vdW-DF2 run on Ta3AgAu2 (C2/m) finished: computed energy gap = 0.00 eV
PET-MAD-S 1.6+D3(BJ) (machine-learned potential) run on SrCd2F6 (P-31m) finished: heat of formation = -3.03 eV/atom
PBEsol run on In5N4P (R3m), -0.75% uniaxial strain along [0001] finished: softest optical mode frequency at q = 0 (negative if unstable) = 36.13 1/cm
rSCAN run on La2YO3 (P-3m1) finished: atomic volume = 15.9 Å³/atom
PBEsol run on ScRhPt2 (P4/mmm), uniaxial strain ∥ [100]: -2% finished: density of states within about 0.2 eV of the Fermi energy = 0.800 states/eV per atom, average band velocity magnitude at EF = 4.390 10⁵ m/s, total energy per atom referenced to zero strain = 4.267 meV/atom, σ (uniaxial, tension positive) = -4.423 GPa
r2SCAN run on WPt2Cu (P4/mmm), under biaxial strain of +0.75% in the (100) plane finished: density of states within about 0.2 eV of the Fermi energy = 0.447 states/eV per atom, average band velocity magnitude at EF = 5.721 10⁵ m/s, total energy per atom referenced to zero strain = 2.253 meV/atom, average in-plane normal stress (+ tensile, − compressive) = 3.248 GPa
PBEsol run on Ag2AsS3 (Imm2) finished: maximum first-shell bond length around arsenic = 2.376 angstrom
MS2 run on BaPtAl2 (R3m) finished: heat of formation = -0.65 eV/atom